Relaxed structures from a DFT study of Zn at the coincidence interface of Cu(111) with Ta-terminated rock-salt TaN(111)

They can include metastable forms and reference structures, such as a clean host or a free molecule. Learned potentials proposed many of the starting structures, and made any amorphous part.

A periodic cell (Cu90N27Ta36Zn), relaxed in r2SCAN with the first 31 atoms held:
154
Lattice="8.849 2.1896 0 -6.3207 6.5687 0 -0.1344 -0.0832 24.7872" pbc="T T T"
N 7.215 2.768 20.003
N 2.068 4.055 20.027
N 5.17 4.877 20.002
N -0.067 6.263 20.035
N 3.069 7.155 19.972
N 1.239 1.227 20.11
N 4.241 1.917 20.127
N -2.952 5.534 20.111
N -0.879 3.367 20.163
Ta 1.726 5.855 21.244
Ta 2.958 0.715 21.276
Ta 5.993 1.456 21.348
Ta 3.802 3.659 21.331
Ta 0.859 2.966 21.392
Ta -4.254 4.325 21.374
Ta -1.238 5.134 21.383
Ta -6.3 6.526 21.372
Ta -2.135 2.138 21.494
Cu 2.815 2.217 23.488
Cu 1.881 4.418 23.471
Cu -4.516 6.466 23.514
Cu 0.386 6.465 23.469
Cu 2.893 6.743 23.49
Cu -1.986 6.762 23.5
Cu 0.352 1.827 23.629
Cu 7.64 2.165 23.6
Cu 5.226 2.514 23.591
Cu -0.539 4.129 23.614
Cu -2.955 4.54 23.603
Cu 4.375 4.782 23.573
Cu -2.065 2.259 23.967
Cu 3.158 3.788 0.809
Cu -0.686 5.916 0.818
Cu 1.843 5.957 0.798
Cu 3.068 8.184 0.819
Cu 1.87 1.55 0.89
Cu 4.34 1.587 0.881
Cu 0.667 3.699 0.907
Cu -3.187 5.996 0.891
Cu 4.395 6.063 0.879
Cu 0.48 8.116 0.892
Cu -0.681 1.533 1.036
Cu -1.906 3.811 1.039
Cu 5.596 3.795 1.017
Cu 0.58 5.226 2.909
Cu 3.104 5.232 2.896
Cu 1.836 7.415 2.901
Cu 0.604 0.84 2.994
Cu 3.109 0.85 2.997
Cu -0.66 3.041 3.012
Cu 1.873 3.03 2.965
Cu 4.351 3.026 2.986
Cu 6.883 3.018 3.006
Cu -4.488 5.254 2.952
Cu -1.954 5.258 3.002
Cu 5.618 5.251 3.004
Cu -0.707 7.398 2.959
Cu -1.959 2.307 5.025
Cu 0.591 2.304 5.047
Cu 5.619 2.288 5.041
Cu 8.165 2.287 5.017
Cu -3.233 4.512 5.043
Cu -0.684 4.509 5.03
Cu 1.841 4.498 4.997
Cu 4.345 4.496 5.018
Cu 0.575 6.674 4.996
Cu 3.091 6.683 4.988
Cu 3.106 2.301 5.079
Cu -4.479 6.685 5.075
Cu -1.959 6.689 5.085
Cu -0.693 1.552 7.047
Cu 5.596 3.761 7.046
Cu -1.958 3.781 7.056
Cu 0.589 3.78 7.077
Cu 3.073 3.768 7.121
Cu -5.75 5.921 7.11
Cu 1.831 5.946 7.086
Cu -0.677 5.965 7.121
Cu 4.327 5.959 7.067
Cu 0.573 8.105 7.065
Cu 1.84 1.576 7.157
Cu 4.366 1.571 7.174
Cu -3.227 5.951 7.167
Cu -0.666 3.016 9.033
Cu 6.825 2.978 9.02
Cu 5.598 5.257 9.026
Zn 0.546 0.742 9.202
Cu 4.282 3.091 9.187
Cu -1.874 5.246 9.179
Cu 0.595 5.216 9.208
Cu 3.072 5.243 9.207
Cu 1.803 7.361 9.202
Cu 3.107 0.839 9.269
Cu 1.777 3.03 9.261
Cu -4.454 5.165 9.258
Cu -0.684 7.442 9.267
Cu -1.99 2.272 10.849
Cu 0.413 1.942 11.316
Cu 7.719 2.191 11.275
Cu 5.335 2.57 11.302
Cu -0.434 4.201 11.254
Cu -2.843 4.542 11.267
Cu 4.457 4.864 11.282
Cu 2.912 2.302 11.363
Cu 1.984 4.505 11.39
Cu -4.399 6.536 11.364
Cu 0.477 6.519 11.398
Cu -1.896 6.798 11.367
Cu 2.986 6.819 11.393
Ta -1.939 2.354 13.315
Ta 0.207 0.161 13.471
Ta 5.997 1.518 13.544
Ta 1.021 3.073 13.537
Ta 3.904 3.704 13.524
Ta -4.093 4.545 13.484
Ta -1.143 5.263 13.514
Ta 3.101 0.874 13.557
Ta 1.817 5.949 13.68
N 5.69 3.345 14.653
N -2.399 3.969 14.749
N 1.45 7.803 14.721
N -0.333 1.83 14.754
N 3.646 5.476 14.758
N -4.492 6.201 14.81
N 2.626 2.493 14.945
N 0.397 4.628 14.909
N -1.621 6.887 14.942
Ta 2.245 4.331 15.982
Ta 0.213 6.479 15.996
Ta 7.243 2.806 16.143
Ta 5.234 4.928 16.145
Ta 3.056 7.154 16.139
Ta 1.24 1.198 16.19
Ta 4.472 2.167 16.158
Ta -0.879 3.364 16.2
Ta -2.95 5.557 16.195
N 3.105 0.867 17.184
N 1.019 3.051 17.263
N -1.105 5.267 17.257
N 3.755 3.788 17.438
N 1.736 5.873 17.495
N -0.284 7.966 17.477
N -0.029 -0.032 17.599
N -4.233 4.334 17.589
N -2.109 2.153 17.677
Ta -0.27 1.841 18.713
Ta 2.551 2.359 18.7
Ta 5.399 3.085 18.702
Ta -2.368 4.01 18.707
Ta 0.351 4.539 18.701
Ta -4.469 6.222 18.664
Ta -1.755 6.8 18.705
Ta 3.379 5.321 18.886
Ta 1.251 7.529 18.903

A periodic cell (Cu90N27Ta36Zn), relaxed in r2SCAN with the first 31 atoms held:
154
Lattice="8.849 2.1896 0 -6.3207 6.5687 0 -0.1344 -0.0832 24.7872" pbc="T T T"
N 7.215 2.768 20.003
N 2.068 4.055 20.027
N 5.17 4.877 20.002
N -0.067 6.263 20.035
N 3.069 7.155 19.972
N 1.239 1.227 20.11
N 4.241 1.917 20.127
N -2.952 5.534 20.111
N -0.879 3.367 20.163
Ta 1.726 5.855 21.244
Ta 2.958 0.715 21.276
Ta 5.993 1.456 21.348
Ta 3.802 3.659 21.331
Ta 0.859 2.966 21.392
Ta -4.254 4.325 21.374
Ta -1.238 5.134 21.383
Ta -6.3 6.526 21.372
Ta -2.135 2.138 21.494
Cu 2.815 2.217 23.488
Cu 1.881 4.418 23.471
Cu -4.516 6.466 23.514
Cu 0.386 6.465 23.469
Cu 2.893 6.743 23.49
Cu -1.986 6.762 23.5
Cu 0.352 1.827 23.629
Cu 7.64 2.165 23.6
Cu 5.226 2.514 23.591
Cu -0.539 4.129 23.614
Cu -2.955 4.54 23.603
Cu 4.375 4.782 23.573
Cu -2.065 2.259 23.967
Cu 3.165 3.789 0.809
Cu -0.68 5.917 0.818
Cu -5.776 5.996 0.819
Cu 1.85 5.959 0.798
Cu 1.876 1.552 0.89
Cu 4.346 1.589 0.882
Cu 0.672 3.7 0.905
Cu -3.181 5.998 0.89
Cu 4.401 6.064 0.879
Cu 0.487 8.116 0.893
Cu -0.676 1.534 1.036
Cu -1.9 3.813 1.037
Cu 5.602 3.795 1.019
Cu 0.59 5.228 2.908
Cu 3.115 5.235 2.897
Cu 1.847 7.417 2.901
Cu 0.613 0.843 2.993
Cu 3.118 0.854 2.997
Cu -0.651 3.042 3.011
Cu 1.882 3.033 2.965
Cu 4.36 3.027 2.991
Cu 6.893 3.017 3.007
Cu -4.477 5.257 2.951
Cu -1.944 5.26 2.999
Cu 5.628 5.253 3.004
Cu -0.698 7.4 2.96
Cu -1.945 2.305 5.024
Cu 0.603 2.309 5.046
Cu 5.631 2.29 5.043
Cu 8.18 2.29 5.018
Cu -3.218 4.515 5.041
Cu -0.669 4.512 5.027
Cu 1.856 4.504 4.998
Cu 4.359 4.499 5.021
Cu 0.59 6.678 4.993
Cu 3.107 6.688 4.991
Cu 3.115 2.304 5.085
Cu -4.469 6.691 5.074
Cu -1.946 6.691 5.082
Cu -0.669 1.553 7.049
Cu -1.938 3.776 7.05
Cu 0.609 3.786 7.074
Cu 3.091 3.774 7.124
Cu 5.613 3.763 7.05
Cu -5.732 5.931 7.115
Cu -0.657 5.972 7.113
Cu 1.852 5.954 7.086
Cu 4.346 5.964 7.072
Cu 0.592 8.112 7.064
Cu 1.846 1.577 7.171
Cu 4.378 1.575 7.173
Cu -3.22 5.96 7.156
Cu -0.622 3.005 9.029
Cu 6.867 2.996 9.014
Cu 5.617 5.258 9.037
Cu 0.56 0.746 9.186
Cu 4.307 3.096 9.189
Cu 0.634 5.224 9.207
Cu 3.098 5.247 9.213
Zn -1.857 5.26 9.193
Cu 1.833 7.378 9.196
Cu 3.103 0.856 9.268
Cu 1.803 3.027 9.261
Cu -4.456 5.179 9.259
Cu -0.656 7.471 9.266
Cu -1.941 2.279 10.849
Cu 7.756 2.195 11.248
Cu 0.46 1.936 11.288
Cu 5.376 2.587 11.299
Cu -0.396 4.199 11.268
Cu -2.816 4.541 11.302
Cu 4.488 4.866 11.293
Cu 2.949 2.305 11.361
Cu 2.015 4.504 11.392
Cu -4.386 6.537 11.355
Cu 0.501 6.527 11.396
Cu -1.874 6.82 11.377
Cu 3.004 6.817 11.392
Ta -1.953 2.355 13.316
Ta 0.205 0.161 13.459
Ta 5.994 1.516 13.538
Ta 1.018 3.069 13.53
Ta 3.903 3.703 13.528
Ta -4.099 4.543 13.499
Ta -1.146 5.263 13.521
Ta 3.098 0.871 13.557
Ta 1.812 5.945 13.68
N -0.337 1.829 14.747
N 5.69 3.339 14.657
N 1.448 7.804 14.714
N -2.4 3.967 14.754
N 3.64 5.472 14.766
N -4.5 6.205 14.812
N 2.621 2.49 14.943
N 0.396 4.625 14.907
N -1.621 6.889 14.943
Ta 2.24 4.329 15.981
Ta 0.214 6.479 15.997
Ta 7.247 2.804 16.141
Ta 5.235 4.922 16.148
Ta 3.051 7.155 16.139
Ta 1.234 1.199 16.188
Ta 4.469 2.167 16.159
Ta -0.879 3.362 16.201
Ta -2.952 5.558 16.197
N 3.1 0.867 17.183
N 1.018 3.049 17.265
N -1.106 5.267 17.257
N 3.752 3.789 17.437
N 1.735 5.872 17.495
N -0.284 7.967 17.476
N -0.027 -0.033 17.602
N -4.235 4.333 17.586
N -2.108 2.152 17.678
Ta -0.271 1.84 18.713
Ta 2.552 2.359 18.7
Ta 5.397 3.086 18.701
Ta -2.369 4.01 18.707
Ta 0.35 4.539 18.701
Ta -4.467 6.221 18.664
Ta -1.756 6.8 18.703
Ta 3.378 5.322 18.885
Ta 1.25 7.529 18.904

A slab (Cu91N27Ta36Zn), relaxed in r2SCAN with the first 31 atoms held:
155
Lattice="8.849 2.1896 0 -6.3207 6.5687 0 0 0 35.55" pbc="T T F"
N 3.069 7.155 13.028
N 7.215 2.768 13.059
N 2.068 4.055 13.083
N 5.17 4.877 13.058
N -0.067 6.263 13.091
N 1.239 1.227 13.166
N 4.241 1.917 13.184
N -0.879 3.367 13.219
N -2.952 5.534 13.167
Ta 1.726 5.855 14.301
Ta -3.363 7.284 14.332
Ta 0.859 2.966 14.448
Ta 3.802 3.659 14.387
Ta -1.238 5.134 14.439
Ta 4.595 6.515 14.43
Ta -0.328 8.025 14.405
Ta 2.549 8.716 14.428
Ta 6.714 4.328 14.551
Cu 2.815 2.217 16.544
Cu 1.881 4.418 16.527
Cu 0.386 6.465 16.525
Cu 2.893 6.743 16.546
Cu 5.226 2.514 16.648
Cu 4.375 4.782 16.629
Cu -4.516 6.466 16.57
Cu -1.986 6.762 16.557
Cu 0.352 1.827 16.685
Cu 7.64 2.165 16.657
Cu -0.539 4.129 16.67
Cu -2.955 4.54 16.66
Cu -2.065 2.259 17.023
Zn 1.51 1.38 4.56
Ta 0.149 0.097 6.499
Ta -1.953 2.308 6.489
Ta -4.067 4.513 6.52
Ta 3.167 0.861 6.574
Ta 6.02 1.56 6.611
Ta 1.008 3.071 6.578
Ta 3.908 3.73 6.586
Ta -1.113 5.242 6.605
Ta 1.851 5.974 6.762
N -0.317 1.804 7.809
N 5.651 3.318 7.769
N -2.398 3.97 7.821
N 3.702 5.476 7.836
N -4.488 6.206 7.797
N 1.429 7.84 7.867
N 2.625 2.481 7.961
N 0.357 4.536 7.977
N -1.615 6.881 7.983
Ta 2.242 4.334 8.993
Ta 0.219 6.417 8.982
Ta 1.238 1.18 9.196
Ta 4.447 2.157 9.247
Ta 7.256 2.849 9.243
Ta 5.261 4.932 9.233
Ta -2.966 5.555 9.226
Ta 3.095 7.158 9.185
Ta -0.876 3.349 9.278
N 3.083 0.851 10.229
N 1.035 3.038 10.301
N -1.111 5.266 10.304
N 3.746 3.802 10.474
N 1.743 5.88 10.513
N -0.259 7.949 10.476
N 2.516 8.725 10.648
N 4.626 6.531 10.656
N 6.729 4.347 10.788
Ta 2.559 2.364 11.747
Ta 5.395 3.07 11.748
Ta 0.36 4.538 11.748
Ta -4.454 6.232 11.727
Ta -1.738 6.816 11.746
Ta -0.267 1.849 11.771
Ta -2.356 4.016 11.771
Ta 3.38 5.319 11.933
Ta 1.241 7.535 11.94
Cu 1.717 5.872 18.647
Cu 1.74 1.467 18.728
Cu 4.214 1.504 18.72
Cu 3.03 3.704 18.651
Cu -0.814 5.832 18.662
Cu -3.315 5.91 18.729
Cu 4.268 5.972 18.726
Cu 0.358 8.03 18.738
Cu 2.94 8.097 18.665
Cu 0.535 3.617 18.751
Cu -0.81 1.449 18.879
Cu -2.034 3.726 18.881
Cu 5.47 3.707 18.862
Cu 2.98 5.143 20.748
Cu 0.477 0.753 20.833
Cu 2.984 0.764 20.818
Cu 1.741 2.946 20.801
Cu 4.226 2.942 20.827
Cu 0.454 5.143 20.76
Cu -4.607 5.161 20.791
Cu -2.075 5.17 20.84
Cu -0.827 7.318 20.797
Cu 1.716 7.329 20.755
Cu 6.763 2.934 20.857
Cu -0.79 2.954 20.861
Cu 5.499 5.159 20.854
Cu 1.713 4.409 22.845
Cu 0.453 6.597 22.846
Cu 2.979 6.591 22.84
Cu -2.077 2.215 22.899
Cu 0.459 2.213 22.889
Cu 2.975 2.213 22.89
Cu 5.5 2.211 22.886
Cu 8.043 2.206 22.875
Cu -3.343 4.413 22.887
Cu -0.809 4.415 22.881
Cu 4.233 4.405 22.874
Cu -4.599 6.59 22.887
Cu -2.077 6.603 22.893
Cu -0.814 1.481 24.946
Cu -2.078 3.679 24.946
Cu 0.45 3.677 24.935
Cu 2.971 3.678 24.936
Cu 5.5 3.677 24.945
Cu -0.811 5.87 24.937
Cu 1.713 5.866 24.918
Cu 4.239 5.866 24.933
Cu 2.978 8.048 24.935
Cu 0.448 8.054 24.934
Cu 1.713 1.483 24.951
Cu 4.239 1.489 24.954
Cu -3.341 5.866 24.952
Cu 0.446 0.744 27
Cu 2.974 0.748 27.008
Cu -0.817 2.937 26.996
Cu 1.708 2.938 26.998
Cu 4.234 2.941 27.001
Cu 6.764 2.938 26.996
Cu -4.611 5.126 26.999
Cu -2.078 5.13 27.001
Cu 0.448 5.129 26.99
Cu 2.972 5.129 26.99
Cu 5.501 5.13 26.997
Cu -0.817 7.319 26.999
Cu 1.709 7.316 26.99
Cu -2.083 2.206 29.037
Cu 0.445 2.204 29.039
Cu 2.972 2.206 29.044
Cu 5.501 2.208 29.039
Cu 8.029 2.205 29.037
Cu -3.346 4.396 29.04
Cu -0.816 4.395 29.038
Cu 1.709 4.396 29.036
Cu 4.237 4.397 29.038
Cu -4.611 6.583 29.044
Cu -2.081 6.586 29.044
Cu 0.447 6.585 29.036
Cu 2.973 6.584 29.036

A slab (Cu91N27Ta36Zn), relaxed in r2SCAN with the first 31 atoms held:
155
Lattice="8.849 2.1896 0 -6.3207 6.5687 0 0 0 35.55" pbc="T T F"
N 3.069 7.155 13.028
N 7.215 2.768 13.059
N 2.068 4.055 13.083
N 5.17 4.877 13.058
N -0.067 6.263 13.091
N 1.239 1.227 13.166
N 4.241 1.917 13.184
N -0.879 3.367 13.219
N -2.952 5.534 13.167
Ta 1.726 5.855 14.301
Ta -3.363 7.284 14.332
Ta 0.859 2.966 14.448
Ta 3.802 3.659 14.387
Ta -1.238 5.134 14.439
Ta 4.595 6.515 14.43
Ta -0.328 8.025 14.405
Ta 2.549 8.716 14.428
Ta 6.714 4.328 14.551
Cu 2.815 2.217 16.544
Cu 1.881 4.418 16.527
Cu 0.386 6.465 16.525
Cu 2.893 6.743 16.546
Cu 5.226 2.514 16.648
Cu 4.375 4.782 16.629
Cu -4.516 6.466 16.57
Cu -1.986 6.762 16.557
Cu 0.352 1.827 16.685
Cu 7.64 2.165 16.657
Cu -0.539 4.129 16.67
Cu -2.955 4.54 16.66
Cu -2.065 2.259 17.023
Zn 7.244 2.726 4.604
Ta 0.237 0.11 6.513
Ta -1.969 2.397 6.499
Ta -4.067 4.54 6.535
Ta 3.103 0.868 6.601
Ta 5.966 1.514 6.614
Ta 1.005 3.052 6.593
Ta 3.911 3.76 6.596
Ta -1.117 5.243 6.616
Ta 1.863 5.995 6.746
N 5.655 3.319 7.744
N -0.316 1.809 7.818
N 3.699 5.483 7.849
N 1.419 7.852 7.808
N -2.416 4.001 7.879
N -4.474 6.204 7.883
N 2.622 2.485 7.968
N 0.358 4.54 7.99
N -1.631 6.883 7.991
Ta 2.238 4.33 8.997
Ta 0.229 6.432 9.005
Ta 1.225 1.212 9.248
Ta 4.454 2.164 9.235
Ta 7.241 2.829 9.21
Ta 5.236 4.892 9.244
Ta 3.028 7.128 9.167
Ta -0.877 3.348 9.289
Ta -2.936 5.581 9.297
N 3.082 0.879 10.252
N 1.03 3.058 10.324
N -1.087 5.261 10.325
N 3.729 3.784 10.489
N 1.736 5.868 10.529
N -0.272 7.95 10.491
N 4.607 6.529 10.614
N 2.511 8.718 10.634
N 6.735 4.336 10.776
Ta 5.397 3.079 11.748
Ta -4.462 6.216 11.72
Ta -0.272 1.836 11.769
Ta 2.554 2.359 11.763
Ta -2.375 4.009 11.764
Ta 0.36 4.54 11.765
Ta -1.747 6.809 11.755
Ta 3.382 5.32 11.93
Ta 1.244 7.537 11.943
Cu 1.717 5.874 18.647
Cu 1.74 1.468 18.728
Cu 4.214 1.505 18.72
Cu 3.031 3.705 18.651
Cu -0.813 5.834 18.662
Cu -3.315 5.911 18.729
Cu 4.268 5.974 18.725
Cu 0.358 8.032 18.739
Cu 2.94 8.099 18.665
Cu 0.535 3.619 18.751
Cu -0.81 1.451 18.879
Cu -2.034 3.728 18.881
Cu 5.47 3.709 18.862
Cu 2.981 5.145 20.748
Cu 0.477 0.755 20.833
Cu 2.984 0.766 20.819
Cu 1.741 2.948 20.801
Cu 4.227 2.944 20.827
Cu 0.455 5.145 20.759
Cu -4.607 5.163 20.79
Cu -2.074 5.172 20.839
Cu -0.826 7.32 20.797
Cu 1.717 7.332 20.754
Cu 6.763 2.937 20.857
Cu -0.79 2.956 20.861
Cu 5.499 5.161 20.854
Cu 1.714 4.411 22.845
Cu 0.454 6.599 22.846
Cu 2.979 6.593 22.84
Cu -2.076 2.218 22.899
Cu 0.459 2.216 22.889
Cu 2.976 2.216 22.89
Cu 5.501 2.214 22.886
Cu 8.043 2.209 22.875
Cu -3.343 4.416 22.887
Cu -0.808 4.418 22.881
Cu 4.233 4.408 22.874
Cu -4.599 6.593 22.887
Cu -2.077 6.606 22.893
Cu -0.814 1.485 24.945
Cu -2.078 3.682 24.946
Cu 0.451 3.68 24.934
Cu 2.971 3.681 24.935
Cu 5.5 3.68 24.944
Cu -0.811 5.873 24.937
Cu 1.713 5.869 24.917
Cu 4.239 5.869 24.932
Cu 0.449 8.057 24.933
Cu 2.979 8.051 24.935
Cu 1.713 1.486 24.951
Cu 4.24 1.492 24.953
Cu -3.341 5.869 24.952
Cu 0.447 0.748 27
Cu 2.974 0.752 27.007
Cu -0.816 2.941 26.996
Cu 1.708 2.942 26.998
Cu 4.234 2.945 27
Cu 6.765 2.942 26.996
Cu -4.61 5.13 26.999
Cu -2.078 5.134 27.001
Cu 0.448 5.133 26.99
Cu 2.972 5.133 26.99
Cu 5.501 5.134 26.996
Cu -0.816 7.323 26.999
Cu 1.71 7.32 26.99
Cu -2.083 2.21 29.037
Cu 0.445 2.208 29.039
Cu 2.973 2.21 29.044
Cu 5.502 2.211 29.039
Cu 8.03 2.208 29.037
Cu -3.345 4.4 29.04
Cu -0.816 4.399 29.038
Cu 1.71 4.399 29.035
Cu 4.237 4.401 29.038
Cu -4.611 6.587 29.044
Cu -2.08 6.59 29.043
Cu 0.448 6.588 29.036
Cu 2.974 6.588 29.035

A slab (Cu91N27Ta36Zn), relaxed in r2SCAN with the first 31 atoms held:
155
Lattice="8.849 2.1896 0 -6.3207 6.5687 0 0 0 35.55" pbc="T T F"
N 3.069 7.155 13.028
N 7.215 2.768 13.059
N 2.068 4.055 13.083
N 5.17 4.877 13.058
N -0.067 6.263 13.091
N 1.239 1.227 13.166
N 4.241 1.917 13.184
N -0.879 3.367 13.219
N -2.952 5.534 13.167
Ta 1.726 5.855 14.301
Ta -3.363 7.284 14.332
Ta 0.859 2.966 14.448
Ta 3.802 3.659 14.387
Ta -1.238 5.134 14.439
Ta 4.595 6.515 14.43
Ta -0.328 8.025 14.405
Ta 2.549 8.716 14.428
Ta 6.714 4.328 14.551
Cu 2.815 2.217 16.544
Cu 1.881 4.418 16.527
Cu 0.386 6.465 16.525
Cu 2.893 6.743 16.546
Cu 5.226 2.514 16.648
Cu 4.375 4.782 16.629
Cu -4.516 6.466 16.57
Cu -1.986 6.762 16.557
Cu 0.352 1.827 16.685
Cu 7.64 2.165 16.657
Cu -0.539 4.129 16.67
Cu -2.955 4.54 16.66
Cu -2.065 2.259 17.023
Zn 1.368 7.474 4.676
Ta 0.223 0.178 6.497
Ta -1.943 2.371 6.463
Ta -4.028 4.542 6.471
Ta 3.112 0.878 6.591
Ta 5.965 1.567 6.623
Ta 1.007 3.04 6.618
Ta 3.923 3.759 6.641
Ta -1.122 5.254 6.57
Ta 1.835 5.918 6.779
N -0.324 1.824 7.843
N 5.69 3.367 7.753
N -2.395 3.998 7.818
N 3.697 5.55 7.832
N -4.483 6.187 7.834
N 1.468 7.823 7.767
N 2.615 2.455 7.988
N 0.384 4.589 7.973
N -1.626 6.87 7.981
Ta 2.264 4.309 9.004
Ta 0.224 6.467 9.012
Ta 1.242 1.179 9.236
Ta 4.463 2.152 9.21
Ta 7.247 2.802 9.21
Ta 5.24 4.94 9.229
Ta 3.059 7.17 9.189
Ta -0.877 3.374 9.286
Ta -2.948 5.572 9.255
N 3.1 0.871 10.247
N 1.029 3.049 10.31
N -1.094 5.277 10.312
N 3.76 3.784 10.483
N 1.744 5.861 10.526
N -0.279 7.947 10.503
N 4.611 6.531 10.644
N 6.743 4.33 10.744
N 2.5 8.733 10.668
Ta -4.465 6.223 11.721
Ta -0.267 1.847 11.773
Ta 2.551 2.364 11.759
Ta 5.409 3.069 11.75
Ta -2.369 4.002 11.761
Ta 0.356 4.541 11.76
Ta -1.746 6.803 11.759
Ta 3.38 5.317 11.934
Ta 1.245 7.532 11.938
Cu 1.719 5.878 18.647
Cu 1.742 1.473 18.729
Cu 4.216 1.509 18.72
Cu 3.032 3.709 18.651
Cu -0.812 5.838 18.662
Cu -3.313 5.916 18.728
Cu 4.27 5.978 18.724
Cu 0.36 8.037 18.74
Cu 2.942 8.103 18.664
Cu 0.537 3.624 18.752
Cu -0.808 1.456 18.88
Cu -2.032 3.732 18.88
Cu 5.471 3.713 18.862
Cu 2.984 5.152 20.748
Cu 0.48 0.763 20.834
Cu 2.987 0.773 20.818
Cu 1.744 2.955 20.801
Cu 4.229 2.951 20.827
Cu -4.604 5.17 20.79
Cu -2.071 5.179 20.838
Cu 0.458 5.152 20.76
Cu -0.824 7.327 20.798
Cu 1.719 7.339 20.755
Cu 6.766 2.944 20.858
Cu -0.787 2.964 20.861
Cu 5.502 5.169 20.854
Cu 1.718 4.421 22.845
Cu 0.457 6.609 22.847
Cu 2.983 6.603 22.84
Cu -2.073 2.228 22.899
Cu 0.463 2.225 22.889
Cu 2.979 2.225 22.89
Cu 5.504 2.223 22.887
Cu 8.047 2.218 22.875
Cu -3.339 4.425 22.886
Cu -0.805 4.428 22.881
Cu 4.237 4.417 22.874
Cu -4.596 6.602 22.887
Cu -2.074 6.615 22.893
Cu -0.81 1.495 24.946
Cu -2.074 3.693 24.946
Cu 0.455 3.691 24.934
Cu 2.975 3.692 24.936
Cu 5.504 3.691 24.945
Cu -0.807 5.884 24.937
Cu 1.717 5.88 24.918
Cu 4.243 5.88 24.932
Cu 0.453 8.068 24.934
Cu 2.983 8.062 24.935
Cu 1.717 1.497 24.951
Cu 4.243 1.503 24.954
Cu -3.337 5.88 24.952
Cu 0.451 0.759 27
Cu 2.979 0.763 27.008
Cu -0.812 2.953 26.996
Cu 1.713 2.953 26.998
Cu 4.238 2.956 27.001
Cu 6.769 2.954 26.996
Cu -4.606 5.141 26.999
Cu -2.074 5.145 27.001
Cu 0.453 5.144 26.99
Cu 2.976 5.144 26.99
Cu 5.506 5.145 26.997
Cu -0.812 7.334 26.999
Cu 1.714 7.331 26.99
Cu -2.079 2.222 29.037
Cu 0.45 2.22 29.039
Cu 2.977 2.221 29.044
Cu 5.506 2.223 29.039
Cu 8.034 2.22 29.037
Cu -3.341 4.411 29.04
Cu -0.812 4.411 29.038
Cu 1.714 4.411 29.036
Cu 4.242 4.412 29.038
Cu -4.606 6.599 29.044
Cu -2.076 6.601 29.044
Cu 0.452 6.6 29.036
Cu 2.978 6.599 29.036
